Simulation summary

LiK₂SbS₄ (I-42m) by r2SCAN+rVV10 => electron mass m* in the basal (ab) plane 1.4 m0, electron effective mass along c 4.9 m0
U₂Na₃KSe₆ (C2/m) by r2SCAN+rVV10 => electron mass parallel to the b-axis 5.9 m0, effective electron mass at 17° to the [101] direction 49 m0
NpHBr₆ (C2/m) by r2SCAN+rVV10 => electron mass parallel to the b-axis 13 m0, electron effective mass m_e* at 13° from the (001) normal 23 m0
TiLaSbO₆ (P-31c) by DFT-r2SCAN => electron mass m* in the basal (ab) plane 1.1 m0
IrCoSr₂O₆ (P-1) by r2SCAN+U => effective electron mass at 17° to the [101] direction 2.4 m0, m_e* at 30° from the (010) plane normal 2.8 m0, effective electron mass at 2° to the [11−1] direction 6.9 m0
InZnKF₆ (P-31c) by DFT-r2SCAN => electron mass m* in the basal (ab) plane 0.59 m0, electron effective mass along c 0.78 m0
Hf₂ON₂ (P1) by DFT-r2SCAN => effective electron mass at 12° to the [10−1] direction 0.67 m0, m_e* at 13° from the (010) plane normal 0.72 m0, effective electron mass at 5° to the [101] direction 0.80 m0
C5H11F4N2P (P-1) by r2SCAN+rVV10 => effective electron mass at 11° to the [11−1] direction 1.5 m0, effective electron mass at 8° to the [1−10] direction 2.1 m0, electron effective mass along a direction 16° from [001] 3.0 m0
SnPa₂CoO₈ (Cmmm) by r2SCAN+U => electron effective mass along c 5.3 m0, electron effective mass along the a axis 15 m0
LiTl2TbCl6 (P21/c) by r2SCAN+rVV10 => electron effective mass along a direction 16° from [001] 0.53 m0, effective mass of electrons at an angle of 16° to the normal of the (100) plane 0.82 m0, electron mass parallel to the b-axis 0.83 m0
BiCdSrH (P4/nmm) by DFT-r2SCAN => electron mass m* in the basal (ab) plane 0.15 m0, electron effective mass along c 0.93 m0
AgRbS (P6₃/mmc) by r2SCAN+rVV10 => electron mass m* in the basal (ab) plane 0.12 m0, electron effective mass along c 0.43 m0
CsAcGeS4 (P21/m) by r2SCAN+rVV10 => electron mass parallel to the b-axis 0.46 m0, effective electron mass at 19° to the [10−1] direction 0.84 m0, effective mass of electrons in the [101] direction 2.2 m0
PaK₂Cl₄F₂ (C2/m) by r2SCAN+rVV10 => electron mass parallel to the b-axis 3.0 m0
Zn₂LiNaCl₆ (C2/c) by r2SCAN+rVV10 => electron mass parallel to the b-axis 0.53 m0, electron effective mass perpendicular to that direction 0.47 m0
AgInMoO5 (C2/c) by DFT-r2SCAN => electron effective mass along a direction 3° from [001] 0.82 m0, electron mass parallel to the b-axis 1.0 m0, effective mass of electrons at an angle of 3° to the normal of the (100) plane 1.9 m0
CaSc2S4 (Cmcm) by DFT-r2SCAN => electron effective mass along the a axis 0.34 m0, electron mass parallel to the b-axis 0.91 m0, electron effective mass along c 1.6 m0
W₂ZnCuSr₄O₁₂ (P4/m) by DFT-r2SCAN => electron mass m* in the basal (ab) plane 0.58 m0
C10H12Br4N2Pb (C2/m) by r2SCAN+rVV10 => electron effective mass m_e* at 4° from the (001) normal 4.0 m0, electron mass parallel to the b-axis 8.9 m0, effective electron mass at 4° to the a direction 14 m0
Rb3Ge2TaO8 (P-3m1) by DFT-r2SCAN => electron mass m* in the basal (ab) plane 0.59 m0
Rb₂TeBr₄F₂ (C2/m) by r2SCAN+rVV10 => electron mass parallel to the b-axis 0.31 m0, electron effective mass along the a axis 2.5 m0
LaSrPS (R3m) by r2SCAN+rVV10 => electron mass m* in the basal (ab) plane 0.40 m0, electron effective mass along c 0.38 m0
Na3Tl3VBr8 (R-3m) by r2SCAN+U+rVV10 => electron mass m* in the basal (ab) plane 0.65 m0, electron effective mass along c 0.53 m0
VOF₂ (P1) by r2SCAN+U => m_e* at 13° from b 6.4 m0, effective electron mass at 16° to the [101] direction 8.9 m0